Calculated properties

When Au3AgSn2 (space group Cmcm) is calculated with vdW-DF3-opt2, the N(E) within ~0.4 eV of E_F is 0.383 states/eV per atom.